DFT results

| crystal | system | functional | remark | result |
|---|---|---|---|---|
| α-AlF₃(011̄2) at the pentacoordinated surface site | ligand transfer F* + AlCl(CH3)2 → Cl* + AlF(CH3)2, which hands Cl to a top Al atom (originally bonded to 5 F), 1.92 nm² cell | r²SCAN+rVV10 | not checked against measurements; the ligand ends on another atom | reaction energy (from the separated reactants to the separated products) 0.14 eV |
| decomposition of adsorbed CC(CF₃)O to adsorbed CF₃CO and adsorbed atomic carbon on the Rh(100) surface | - | r²SCAN+rVV10//rev-vdW-DF2 | not checked against measurements | reaction energy (each species adsorbed separately) -1.40 eV |
| transfer of one hydrogen atom from CH₃OH* to the surface, leaving CH₂OH*, on Ru(101̄5) initially covered with 1.8 EtCp groups/nm² | 1.69 nm² cell | optB88-vdW//rev-vdW-DF2 | not checked against measurements | reaction energy (each species adsorbed separately) -0.27 eV |
| reaction Hhfac* → hfac* + H* on Al/Cu-terminated η2-CuAl(001) (axes b < c < a) | Hhfac: hexafluoroacetylacetone (enol), hfac: hexafluoroacetylacetonate | optB88-vdW//rev-vdW-DF2 | not checked against measurements | reaction energy (each species adsorbed separately) -0.48 eV |
| (111) face of Cu₂O with no preadsorbed species | etch step F2(g) → F (on 1 Cu) + F (on 3 Cu), with the surface's Cu-Cu and Cu-Cu formed, and Cu-Cu and Cu-Cu parted (F2 breaking its F-F bond), 1.24 nm² cell | rev-vdW-DF2//r²SCAN+rVV10 | not checked against measurements; a state is metallic, and so sensitive to the k-mesh; the surface is metastable, as it has a lower form | reaction energy (from the separated reactants to the product) -5.26 eV |
| *CH₃C(CH₂)NH → *CH₂C(CH₂)NH + *H on the Hf/N-terminated HfN(100) facet | - | rev-vdW-DF2 | not checked against measurements | reaction energy (each species adsorbed separately) -0.09 eV |
| dimerized Si(100)-(2×1) with one terminal Si-Cl bond per dimer atom | etch step (*Si)2(*SiCl)SnCl → the surface without it + SnCl2(g) (SnCl2 leaving, with its neighbour's Cl; Sn in place of the reacting Si atom), 1.18 nm² cell | r²SCAN+rVV10 | this method missed its lab check on desorption; for the first to leave a perfect terrace; other bonds change too | reaction energy (to the separated products) 4.59 eV; desorption energy of the gaseous product 0.68 eV |
| iPr-amd ligand loss from adsorbed Al(iPr-amd)(CH₃), giving Al(CH₃)* + iPr-amd* on Al-terminated NiAl(100) | iPr-amd: N,N'-diisopropylacetamidinate | optB88-vdW//rev-vdW-DF2 | this method puts whole depositions too far uphill | reaction energy (each species adsorbed separately) -0.40 eV |
| otherwise H-terminated Ge(001)-(2×1) | reaction GeCl3* + H* → GeCl2* + HCl(g) (elimination from an adsorbed fragment; the group's Cl leaves with the other site's H) at neighbouring atoms of two dimers in one row (Ge-GeCl3 and Ge-H), 2.56 nm² cell | rev-vdW-DF2//r²SCAN+rVV10 | not checked against measurements | reaction energy (to the separated products, at the best site found) 1.13 eV |
| BPSG (Si₂₈B₆P₄O₇₅ model, Si:B:P = 14:3:2) | reaction Si-O + HBr → Si-Br + H-O of one molecule with one Si-O bond, at one 1.6 Å bond picked for a low product, with the attacked Si bonded to 4 O, and the leaving O to 1 B and 1 Si at an angle of 140° to the bond | rev-vdW-DF2 on r²SCAN+rVV10 geometries | the same calculation in r2SCAN+rVV10 missed its lab check on reaction energies; the glass is a bond-switching model | reaction energy (from the free gas and the empty glass, negative if favourable) -0.04 eV |
| amorphous CaMgSi2O6 | reaction Ca-O + H2 → Ca-H + H-O of one molecule with one Ca-O bond, at one 2.45 Å bond picked for a low product, with the attacked Ca bonded to 5 O, and the leaving O to 1 Si, 1 Mg and 1 Ca at angles of 98° and 137° to the bond | r²SCAN on r²SCAN+rVV10 geometries | the same calculation in r2SCAN+rVV10 missed its lab check on reaction energies; a learned potential made the glass; other bonds change too; the search is unsure in glasses with a metal | reaction energy (from the free gas and the empty glass, negative if favourable) 0.83 eV |
| low-cristobalite SiO₂(101) carrying 4.9 single (Q³) SiOH groups per 100 Å² | reaction O-H* + O-Mg(C5H5)* → (O)2Mg* + CpH (later ligand exchange; following O-H* + MgCp2 → O-Mg(C5H5)* + CpH; the grafted Mg is bonded to one O and one OH of the surface), 1.63 nm² cell | HSE06-D3(BJ)//r²SCAN+rVV10 with a ωB97M-V cluster correction | not checked against measurements; may be largely strain | reaction energy (to the separated products) 0.73 eV; reaction energy (to the adsorbed products, before desorption) -0.20 eV; desorption energy of the gaseous product 0.93 eV |
| Si₄O₅N₂ (amorphous) | reaction Si-N + HCl → Si-Cl + H-N of one molecule with one Si-N bond, at one 1.73 Å bond picked as typical, with the attacked Si bonded to 2 O and 2 N, and the leaving N to 3 Si at angles of 107° and 129° to the bond | rev-vdW-DF2 on r²SCAN+rVV10 geometries | the same calculation in r2SCAN+rVV10 missed its lab check on reaction energies; a learned potential made the glass; the attacked bond doesn't fully break | reaction energy (from the free gas and the empty glass, negative if favourable) 1.22 eV |
| reaction Ti(C6H6)2* → Ti(cyclo[CCHCHCHCHCH])(C6H6)* + H* on Si/Ti-terminated C54-TiSi2(131) (axes a < b < c) | - | optB88-vdW//rev-vdW-DF2 | this method puts whole depositions too far uphill | reaction energy (each species adsorbed separately) -1.58 eV |
| hydroxylated m-HfO₂(1̄11) (2.3 terminal OH nm⁻², 2.3 bridging OH nm⁻²) | reaction O-H* + SiBr4 → O-SiBr3* + HBr (first ligand exchange), 1.31 nm² cell | r²SCAN+rVV10 | not checked against measurements; other bonds change too | reaction energy (from the separated reactants to the separated products) -0.96 eV; desorption energy of the gaseous product -0.02 eV |
| a-Ta₂O₅ with 4.7 OH/nm² | reaction O-H* + O-Ti(OiPr)3* → (O)2Ti(OiPr)2* + iPrOH (later ligand exchange; following O-H* + Ti(OiPr)4 → O-Ti(OiPr)3* + iPrOH; the grafted Ti is bonded to two O and one OH of the surface), 1.27 nm² cell | rev-vdW-DF2//r²SCAN+rVV10 | not checked against measurements; one patch of a glass that a learned potential made; the initial surface has a lower form | reaction energy (to the separated products) 1.58 eV; reaction energy (to the separated products, at the best site found) 0.73 eV; reaction energy (to the adsorbed products, before desorption) -0.09 eV |